When an H atom (of a hydroxyl; nearest O at 0.966 and 2.43 Å; its O has Zn at 1.96 Å (which has 4 O), Zn at 2.10 Å (4 O), Zn at 2.20 Å (5 O)) at interstitial H (charge -1; as a hydroxyl; nearest metals Zn at 2.5 Å, Zn at 2.5 Å, Zn at 2.7 Å, Zn at 3.2 Å and Zn at 3.6 Å) in amorphous InGaZnO₄ with a low mass density of 5.53 g cm⁻³ is calculated with HSE06 on r2SCAN geometries (remark: such values missed their lab check, which had only other elements; a learned potential made the glass; it may ionize in a larger cell; metals trap two of the electrons, and in HSE06 such forms are almost never as stable as charge +1; includes a lasting rearrangement of the glass), the C_Q(²H) is 0.306 MHz and the EFG asymmetry parameter η is 0.01.